DFT results

## Li1 Se5 Y4 [I4/m]
r2SCAN results
mean Bader basin volume (Li): 4.0 Å³
mean Bader basin volume (Y): 15.9 Å³
mean Bader basin volume (Se): 33.3 Å³